Computed values

With r2SCAN, we obtain for Sc2RuHg (P4/mmm) a ρ of 8.62 g cm⁻³, a ΔE vs. competing phases of -24 meV atom⁻¹, a cohesive energy E_c of 4.32 eV atom⁻¹ and a density of states at the Fermi energy of 0.46 per eV per atom. With r2SCAN+rVV10, we obtain for Rh3AsSe7 (R3) a ρ of 7.32 g cm⁻³, a ΔE vs. competing phases of -29 meV atom⁻¹ and a cohesive energy E_c of 4.12 eV atom⁻¹. Calculations on monoclinic IrTiCa2O6 (P2_1/c, monoclinic) with r2SCAN yield a ρ of 6.12 g cm⁻³, a ΔE vs. competing phases of 23 meV atom⁻¹, a cohesive energy E_c of 5.95 eV atom⁻¹ and a density of states at the Fermi energy of 0.39 per eV per atom. Calculations on monoclinic InRb2Ge4As7 (Cm, monoclinic) with r2SCAN yield a ρ of 4.54 g cm⁻³, a ΔE vs. competing phases of 38 meV atom⁻¹ and a cohesive energy E_c of 3.09 eV atom⁻¹.